First-principles data

[r2SCAN+rVV10] niobium oxytriiodide (NbOI3) (Cm, #8): energy of formation = -1.2 eV/atom
[r²SCAN] scandium nickel hydride (Sc3NiH4) (P4/mmm, #123): energy of formation = -0.6 eV/atom
[r²SCAN] lithium niobium nitride (LiNbN2) (I4_1/amd, #141): energy of formation = -1.1 eV/atom
[r2SCAN+rVV10] cesium praseodymium zinc sulfide (CsPrZnS3) (Cmcm, #63): energy of formation = -1.7 eV/atom
[r2SCAN+rVV10] Sb2O3F3 (R32): energy of formation = -1.8 eV/atom
[r²SCAN] lithium magnesium aluminum phosphide (LiMgAlP2) (I-4, #82): energy of formation = -0.8 eV/atom
[r²SCAN] Yb-Rh-Ga compound YbRh3Ga2 (P6/mmm, #191): energy of formation = -0.8 eV/atom
[r2SCANh] LaNF2 (Immm, #71): energy of formation = -3.1 eV/atom
[r²SCAN] yttrium tungsten boride (YWB4) (Pbam, #55): energy of formation = -0.6 eV/atom
[r2SCAN+U] FeTi2NbO8 (C2/m): energy of formation = -2.9 eV/atom
[r2SCAN+rVV10] InGe2SbTe6 (R3, #146): energy of formation = -0.2 eV/atom
[r²SCAN] Li4Al3Ti3Nb5O25 (Cm), no spin: energy of formation = -2.9 eV/atom
[r²SCAN] ScPb3 (Pm-3m): energy of formation = -0.2 eV/atom
[r2SCAN+rVV10] bismuth gallium oxide (Bi7Ga2O11) (Aem2, #39): energy of formation = -1.4 eV/atom
[r²SCAN] Zn4B6O12S (I-43m): energy of formation = -2.3 eV/atom
[r²SCAN] Sr4MgPd (F-43m): energy of formation = -0.3 eV/atom
[r²SCAN] Heusler SnHfCo2 (Fm-3m, #225): energy of formation = -0.4 eV/atom
[GGA-PBEsol] lutetium hafnium nitride (LuHfN2) (I4_1/amd, #141): energy of formation = -1.9 eV/atom
[r²SCAN] BePt6RhTiSi (I4mm, #107): energy of formation = -0.8 eV/atom
[r²SCAN] potassium magnesium phosphide (K4MgP14) (C2/c, #15): energy of formation = -0.4 eV/atom
[r²SCAN] Hf6Te2S (P-3m1): energy of formation = -0.7 eV/atom
[r2SCAN+U] titanium vanadium oxide (TiV2O6) (P4_2/m, #84): energy of formation = -2.7 eV/atom
[r²SCAN] Sc2In2Te3Se (R3m): energy of formation = -1.1 eV/atom
[r2SCAN+rVV10] Mo4Ga3Se10S (P321, #150), without spin polarization: energy of formation = -0.7 eV/atom
[HSEsol] lithium beryllium gallium telluride (LiBe2GaTe4) (I-42m, #121): energy of formation = -0.6 eV/atom
[r2SCAN+rVV10] mercury zinc telluride (HgZn2Te3) (Cc, #9): energy of formation = -0.4 eV/atom
[r²SCAN] Dy2S3 (R-3c): energy of formation = -2.4 eV/atom
[r²SCAN] Nb4SeS3 (P-6m2): energy of formation = -1.0 eV/atom
[r²SCAN] AlInZn4MgO8 (R3m, #160): energy of formation = -2.1 eV/atom
[r²SCAN] PtSrTeO6 (P312, #149): energy of formation = -1.6 eV/atom
[r²SCAN] niobium technetium silicide (Nb3TcSi8) (I4/mmm, #139): energy of formation = -0.4 eV/atom
[r2SCAN+U] yttrium titanium oxide (YTiO3) (Pca2_1, #29): energy of formation = -3.5 eV/atom